Computed values

Within r2SCAN meta-GGA, RbCdSbBr3Cl3 (P1) is found to have an average distance from Br to its 2 nearest neighbors of 2.803 angstrom.
Zn2BrCl3 (Fmm2) was studied in r2SCAN+D3(BJ), where its average distance from Br to its 2 nearest neighbors equals 2.400 angstrom.
triclinic LuAlBr<sub>5</sub>Cl (P1) was studied in HSE06+D3, where its average distance from Br to its 2 nearest neighbors equals 2.629 angstrom.
Within DFT (PBEsol), triclinic CaMgTl<sub>2</sub>Br<sub>5</sub>Cl (P1) is found to have an average distance from Br to its 2 nearest neighbors of 2.758 angstrom.